Calculated properties

compound; method; remark; d(F–Si) at the transition state for the bond being cleaved [angstrom]; rigid-slab imaginary frequency at the first-order saddle point, given as a positive number [cm⁻¹]; Q_ads^TS (Bader, net) [e]; zero-point energy correction to the forward activation energy [eV]
surface reaction SiCl2F2_ads → SiCl2F_ads + F_ads on C54-type TiSi2(131) terminated by both Si and Ti atoms (axis convention a < b < c); rev-vdW-DF2; DFT didn't follow the whole path; 1.66; 153; -0.23; -0.03
SiH3F* → SiH3* + F* on the Si-terminated Mo3Si(110) surface; rev-vdW-DF2; -; 2.10; 168; -0.86; -0.04
reaction SiF* → F* + Si* on Mo/Si-terminated tetragonal MoSi2(110); rev-vdW-DF2; -; 2.33; 151; -0.36; -0.03